| crystal | case | theory | remark | result |
|---|---|---|---|---|
| O vacancy with 2 H atoms added near the interface between Al₂O₃ and cation-terminated In₀.₅Ga₀.₅As(001) | 0.1 Å into the In₀.₅Ga₀.₅As from interface 1, its upper cation-terminated (001) face against Al₂O₃ | HSE06 hybrid DFT | one site in one model; this method missed its lab check | transition level above valence band of In0.5Ga0.5As (+2/0) 0.46 eV |
| Ga_As defect close to the pseudomorphic In₀.₅Ga₀.₅As-on-InP(001) interface | distance into In₀.₅Ga₀.₅As from interface 1: 1.0 Å, first coordination shell of 1 Ga and 3 In | HISS | one site in one model; not converged with the cell's size; the same calculation in HSE06 missed its lab check | transition level above valence band of In0.5Ga0.5As (0/-1) 0.56 eV |